Calculated properties

| crystal | symmetry | case | functional | result |
|---|---|---|---|---|
| hcp Ru | - | -3.6% biaxial strain in the (11-20) plane | WC | N(E) within ~0.2 eV of E_F 0.760 states/eV per atom; ⟨v_F⟩ 6.755 10⁵ m/s; strain energy per atom 85.82 meV atom⁻¹; half-trace of the in-plane stress tensor (compression negative) -29.08 GPa |
| TiMnB | Fmmm, #69 | - | r²SCAN | N(E) within ~0.2 eV of E_F 0.685 states/eV per atom |
| Ru2AsS | Pmm2 | at 10 GPa | PBE | N(E) within ~0.2 eV of E_F 0.505 states/eV per atom; ⟨v_F⟩ 3.856 10⁵ m/s |
| CuSbCl2I2 | P3m1 | at 2 GPa | PBE+D3+U | N(E) within ~0.2 eV of E_F 0.369 states/eV per atom |
| Ti2PN | P4/mmm | at 9 GPa | SCAN | N(E) within ~0.2 eV of E_F 0.521 states/eV per atom; ⟨v_F⟩ 5.707 10⁵ m/s |
| hexagonal close-packed Zn | - | at 2 GPa | PBE+D3(BJ) | N(E) within ~0.2 eV of E_F 0.177 states/eV per atom; ⟨v_F⟩ 14.53 10⁵ m/s |
| BaBiO₃ | Pm3̄m, #221 | - | PBEsol | N(E) within ~0.2 eV of E_F 0.160 states/eV per atom |
| Hf₃Nb₃C₄ | P3m1, #156 | at 16 GPa | r²SCAN | N(E) within ~0.2 eV of E_F 0.505 states/eV per atom |
| TaNbCN | P3m1 | - | WC | N(E) within ~0.2 eV of E_F 0.396 states/eV per atom; ⟨v_F⟩ 4.618 10⁵ m/s |
| Zr₂Al | I4/mcm, #140 | -0.5% biaxial strain in the (001) plane | PBEsol | N(E) within ~0.2 eV of E_F 1.075 states/eV per atom; strain energy per atom 0.245 meV atom⁻¹; half-trace of the in-plane stress tensor (compression negative) -0.625 GPa |
| WGeSi | I4mm | -2% biaxial strain in the (001) plane | PBEsol | N(E) within ~0.2 eV of E_F 0.186 states/eV per atom; ⟨v_F⟩ 5.099 10⁵ m/s; strain energy per atom 18.70 meV atom⁻¹; half-trace of the in-plane stress tensor (compression negative) -10.41 GPa |
| HfZrN₂ | P3̄m1, #164 | - | r²SCAN | N(E) within ~0.2 eV of E_F 0.262 states/eV per atom |
| TaNb₂C₃ | Immm, #71 | -2.4% biaxial strain in the (100) plane | PBE | N(E) within ~0.2 eV of E_F 0.332 states/eV per atom; strain energy per atom 27.24 meV atom⁻¹; half-trace of the in-plane stress tensor (compression negative) -16.66 GPa |
| Ge₂SbGaTe₅ | P3m1, #156 | +1% biaxial strain in the (0001) plane, other dimensions held | WC | N(E) within ~0.2 eV of E_F 0.288 states/eV per atom |
| TaSnS3Se | - | sheet, +4% biaxial strain in its plane | LDA | N(E) within ~0.2 eV of E_F 0.334 states/eV per atom |
| half-Heusler NiTiSb | - | - | PW91 | N(E) within ~0.2 eV of E_F 1.121 states/eV per atom; ⟨v_F⟩ 2.383 10⁵ m/s |